At the PBEsol on rescaled r2SCAN geometries level, cleavage through a sheet of Ru on Co sites in the (111) plane of CoSi2 in Fm-3m (fluorite-type structure, 2.05 Ru per nm² or 1 per 4 primitive cells of the plane, neutral cell, cut between atomic planes 1.53 Å apart, with Si outermost on both sides) (remark: not checked against measurements) shows a relaxed ΔW_sep per Ru atom (bulk-to-surface E_seg, negative if embrittling) of -0.40 eV, a change in relaxed work of separation ΔW_sep/W_sep,0 relative to the pure crystal of -3.8 % and a relaxed work of separation W_sep (both surfaces combined) of 3.29 J/m2.